First-principles data

PBE run on Nb2Te5 (Cmmm) finished: density of states N(E) averaged over approximately E_F ± 0.2 eV = 0.715 states/eV per atom